Computed values

## LiMnO2 (I41/amd)
r2SCAN results
calculated energy gap: 0.00 eV

## Ba2CuPdO4 (C2/m)
r²SCAN+rVV10 results
max. atomic moment: 0.58 Bohr magnetons
magnetic polarization J: 0.00 T
energy of the lowest non-ferromagnetic order relative to the ferromagnetic state: -4 meV per magnetic atom